Calculated properties

According to HSE06@PBE, SnGe3Si2N8 (Pm, no. 6) (-1.6% uniaxial strain along [010]) has a theoretical band gap of 3.6 eV.
At the GFN1-xTB (tight binding) level, rock salt silver bromide (at 3 GPa) shows a theoretical band gap of 1.8 eV. When AgBr (rock-salt, Fm-3m) at ambient pressure is measured, the band gap is 2.7 eV.